Calculated properties

## freestanding (100)-oriented tetragonal ZrO2 (P42/nmc) thin film with a thickness of 8 cation layers, orientation given for a 3.6 × 3.6 × 5.2 Å bulk cell, each surface with 1 NH in place of 1 O per 37 Å²
r2SCAN on r2SCAN+rVV10 geometries results
remark: not checked against measurements
parent-crystal ΔE vs. bulk monoclinic (P21/c): 79.8 meV per cation

## polar o-phase (Pca21) HfO2 (011) film with 8 layers of metal ions and vacuum on both sides, polar axis along c, 1 O per surface replaced by 2 F each, per 37 Å² cell
PBEsol on r2SCAN+rVV10 geometries results
remark: not checked against measurements
parent-crystal ΔE vs. bulk monoclinic (P21/c): 60.0 meV per cation

## polar o-phase (Pca21) Hf0.5Zr0.5O2 (001) film with 6 layers of metal ions and vacuum on both sides, polar axis c, Hf and Zr in alternate planes, with 1 × (3 O replaced by 2 N) on each face per 26 Å² cell, faces named by its polarization as cut
one-shot HSE06 on r2SCAN+rVV10 orbitals and geometries results
remark: not checked against measurements
parent-crystal ΔE vs. bulk monoclinic (P21/c): 66.7 meV per cation